Calculations on Cu2Te2S (C2/m) with r²SCAN+SOC yield a D(E) averaged from about 0.2 eV below to about 0.2 eV above EF of 0.442 states/eV per atom.
Calculations on PdNiSi2 (Pmm2) with BLYP yield a D(E) averaged from about 0.2 eV below to about 0.2 eV above EF of 0.332 states/eV per atom and an average Fermi velocity of 5.958 10⁵ m/s.
With PBEsol+SOC, we obtain for Ti5Pd intermetallic (P4/mmm) a D(E) averaged from about 0.2 eV below to about 0.2 eV above EF of 1.274 states/eV per atom.
With revTPSS, we obtain for Ti4SeS (P-6m2) (remark: doubtful: the average over energy may be far from the value at the Fermi level itself, and can even change the other way) a D(E) averaged from about 0.2 eV below to about 0.2 eV above EF of 0.607 states/eV per atom.
With PBEsol, we obtain for CuAl intermetallic (Cmme) (remark: doubtful) a D(E) averaged from about 0.2 eV below to about 0.2 eV above EF of 0.258 states/eV per atom.
With LDA, we obtain for VIr2Ga (Fm-3m) a D(E) averaged from about 0.2 eV below to about 0.2 eV above EF of 1.330 states/eV per atom, an average Fermi velocity of 1.676 10⁵ m/s, a spin polarisation of the electronic states near the Fermi level of 46.88 % and a maximum atom-resolved spin moment of 1.112 μB.
Calculations on the barium calcium iridium germanide BaCaIr2Ge6 (Amm2) with HSEsol+SOC yield a D(E) averaged from about 0.2 eV below to about 0.2 eV above EF of 0.306 states/eV per atom.
Calculations on the strontium zinc silicide SrZnSi (P6_3/mmc) with HISS yield a D(E) averaged from about 0.2 eV below to about 0.2 eV above EF of 0.094 states/eV per atom.
With PBEsol, we obtain for epsilon-TiO (biaxial ε∥ = -2.4%, (10-10) plane) a D(E) averaged from about 0.2 eV below to about 0.2 eV above EF of 0.142 states/eV per atom, an E(ε) − E(0) of 17.79 meV atom⁻¹ and a mean in-plane stress σ∥ (positive = tensile) of -12.09 GPa.
With HISS, we obtain for the tin cobalt germanide SnCoGe (F-43m) a D(E) averaged from about 0.2 eV below to about 0.2 eV above EF of 0.390 states/eV per atom and an average Fermi velocity of 7.992 10⁵ m/s.
Calculations on the strontium cadmium tin silicide SrCd2SnSi (I4mm) with PBEsol (remark: doubtful) yield a D(E) averaged from about 0.2 eV below to about 0.2 eV above EF of 0.377 states/eV per atom.
Calculations on C1 O1 Zr2 (R3m) with PBEsol yield a D(E) averaged from about 0.2 eV below to about 0.2 eV above EF of 0.165 states/eV per atom, an average Fermi velocity of 4.249 10⁵ m/s, a Voigt–Reuss–Hill shear modulus of 120.4 GPa, a modulus of elasticity (Hill average) of 303.6 GPa, a second-order elastic constant C11 of 406.8 GPa and a second-order elastic constant C12 of 100.6 GPa.